* CH2CHCH(CH2)O adsorbed on Mo(110): rev-vdW-DF2 adsorbate net charge from Bader charge analysis -1.61 e, ΔΦ_ads at an area of 1.12 nm² per adsorbate -0.66 eV, highest harmonic vibrational frequency of the adsorbate 2972 1/cm
* cyclo[C(CHC)CH(O)CCHCHCH] adsorbed on Ru(10-15): rev-vdW-DF2 adsorbate net charge from Bader charge analysis -1.61 e, ΔΦ_ads at an area of 1.35 nm² per adsorbate -0.38 eV, highest harmonic vibrational frequency of the adsorbate 3054 1/cm